With r2SCAN meta-GGA, we obtain for Mg$_2$Hg$_4$Se$_5$S (P1, triclinic) an electron effective mass m* of 0.06 m_e.
Calculations on Cs$_2$AuBi (Cmcm, orthorhombic) (+3% equibiaxial strain in (100)) with DFT (PBEsol) yield an electron effective mass m* of 0.21 m_e.